Simulation summary

We ran HSE06 ΔSCF on r²SCAN+rVV10 geometries on a surface Al atom (bonded to 3 N, and to C of the adsorbate; level with the adsorbate-free surface's top heavy atom) beside intact adsorbed GaEt3 on clean AlN(101̄0) (adsorption density 1.08 nm⁻²) (remark: its lab check passed, but had no case like this; its calibration, in a metal, may not carry over; at best metastable, as a reacted form is lower) and found that its binding energy E_b of the aluminum 2p3/2 level with respect to the vacuum level of the surface without adsorbates (calibrated to one measured line) is 78.01 eV.
We ran RPBE ΔSCF on r²SCAN+rVV10 geometries on a surface Al atom (bonded to 9 Al, and to Mo of the adsorbate; 0.1 Å below the adsorbate-free surface's top heavy atom) beside intact adsorbed MoCl5 on Al(111) (clean surface) (adsorption density 0.91 nm⁻²) (remark: its lab check passed, but had no case like this; may be in another magnetic state) and found that its Al 2p3/2 BE (vs. E_F, one-point calibration to experiment) is 71.44 eV and its Al 2p3/2 core-level shift with respect to the substrate line is -1.20 eV.
When an Al atom (bonded to 2 C and Cl, and to O of the surface) of intact adsorbed AlMe2Cl on pristine monoclinic ZrO₂(1̄11) (adsorption density 0.75 nm⁻²) is calculated with PBEsol ΔSCF on r²SCAN+rVV10 geometries (remark: its lab check passed, but had no case like this; its calibration, in a metal, may not carry over), the binding energy E_b of the aluminum 2p3/2 level with respect to the vacuum level of the surface without adsorbates (calibrated to one measured line) is 78.13 eV.
We ran HSE06 ΔSCF on r²SCAN+rVV10 geometries on a surface Al atom (bonded to 3 O, and to F of the adsorbate; 0.3 Å above the adsorbate-free surface's top heavy atom; Al-O 1.68 to 1.78 Å, Al-adsorbate F 1.89 Å) beside intact adsorbed SF4 on bare α-Al2O3(0001) (coverage 0.73 per nm²) (remark: its lab check passed, but had no case like this; partly dissociated, with a bond stretched by over 18%; its calibration, in a metal, may not carry over; at best metastable, as a reacted form is lower) and found that its binding energy E_b of the aluminum 2p3/2 level with respect to the vacuum level of the surface without adsorbates (calibrated to one measured line) is 79.42 eV.
We ran PBEsol ΔSCF on r²SCAN+rVV10 geometries on an Al atom (bonded to O and 2 C, and to N of the surface) of intact adsorbed AlMe2(OiPr) on clean β-Si₃N₄(0001) slab (adsorption density 0.67 nm⁻²) (remark: its lab check passed, but had no case like this; the surface is metastable, as it has a lower form; its calibration, in a metal, may not carry over; at best metastable, as a reacted form is lower) and found that its binding energy E_b of the aluminum 2p3/2 level with respect to the vacuum level of the surface without adsorbates (calibrated to one measured line) is 80.68 eV.
When an Al atom (in CH3Al; bonded to C, and to 4 W of the surface) of the adsorbed product of the step AlMe2* → AlMe* + Me* (earlier: AlMe3 monomer dissociates at its bond to Me) on W(110) (clean surface) (adsorption density 0.88 nm⁻²) is calculated with PBEsol ΔSCF on r²SCAN+rVV10 geometries (remark: its lab check passed, but had no case like this; its calibration, in a metal, may not carry over; the product may have lower forms), the Al 2p3/2 BE (vs. E_F, one-point calibration to experiment) is 71.98 eV.